DFT results

Ni3Au4 (I4/mmm), spins alternating (100) planes by DFT-PBEsol → volume per atom 14.1 Å³ per atom
Al2CS (I-42d) by DFT (r2SCAN) → volume per atom 15.2 Å³ per atom
Zn6Te5S (I222, orthorhombic) by DFT (r2SCAN) → volume per atom 24.5 Å³ per atom
RuPt2Ni2Ga5 (P4mm), at 4 GPa by DFT-PBEsol → electronic density of states near the Fermi level (within about 0.2 eV) 0.411 states/eV per atom